Calculations on CrIn2O6 (space group I-42m) with MACE-MPA-0 (machine-learned potential) yield a lowest Γ-point phonon frequency excluding acoustic modes (imaginary reported as negative) of 70.37 1/cm.
Calculations on NbRuMo6 (space group P4/mmm) with PBEsol yield a mean atomic volume of 15.4 Å³/atom.
With HLE17, we obtain for In2CaSb (space group P4/mmm) (fixed CaIn2Bi cell) a D(E) averaged from about 0.2 eV below to about 0.2 eV above EF of 0.392 states/eV per atom.
With revTPSS, we obtain for Fe2In (space group P-3m1) a D(E) averaged from about 0.2 eV below to about 0.2 eV above EF of 0.408 states/eV per atom, a Fermi velocity averaged over the Fermi surface of 5.507 10⁵ m/s, a spin polarization around the Fermi energy of 4.77 % and a maximum local spin moment of 2.501 μ_B.